Calculated properties

When bismuthinite (Bi<sub>2</sub>S<sub>3</sub>) (+1.2% shear strain between [010] and [100]) is calculated with PET-OMat-S+D3(BJ) (machine-learned potential), the wavenumber of the lowest-lying optical phonon at the Brillouin zone centre (negative if imaginary) is 26.43 cm⁻¹. When CsSr<sub>2</sub>O<sub>6</sub>I (No. 146) is calculated with HISS, the calculated E<sub>g</sub> is 5.13 eV. When Cs<sub>2</sub>GeF<sub>2</sub>Cl<sub>4</sub> (No. 139) is calculated with TASK (remark: doubtful), the hole effective mass (harmonic mean over directions) is 1.861 m0. We ran PBEsol on LiIBr2 (P6_3/mmc, no. 194) and found that its calculated minimum direct band gap is 0.619 eV. We ran HSE06 on LaTiN2 (P4/mmm) (remark: doubtful: it includes the strain energy of another functional's geometry) and found that its formation energy is -1.38 eV per atom. When body-centered cubic K (+1% biaxial strain in the (001) plane) is calculated with r²SCAN, the intrinsic resistivity at 300 K is 3.7 uOhm cm. In the lab, unstrained K (Im-3m) shows a resistivity of 6.15 μΩ cm (DC). When RuRhGa<sub>2</sub> (No. 123) is calculated with PBEsol, the Debye temperature from elastic wave velocities is 430.6 K. When ordered GaP<sub>0.8</sub>Sb<sub>0.2</sub> (No. 119) is calculated with N12, the average volume per atom is 21.4 Å³/atom.